First-principles data

formula & symmetry & functional & result \\
\hline
Ra(OH)Br·2H₂O & P4/nmm & r2SCAN+rVV10 & me* in the ab plane 0.36 m_e; conduction-band effective mass along c 0.37 m_e \\
Rb₄Np₃PuS₈ & R3̄m & r2SCAN+rVV10 & me* in the ab plane 6.0 m_e \\
ZnFeSiO₄·H₂O & Cc & r2SCAN+U & electron mass 10° off the [101̄] direction 0.42 m_e; electron mass transverse to that direction 0.44 m_e \\
TbHoCl6 & C2 & r2SCAN+rVV10 & effective mass of electrons along the crystallographic b axis 1.1 m_e; electron mass 8° off the [101] direction 1.2 m_e; electron mass 13° off the [101̄] direction 2.0 m_e \\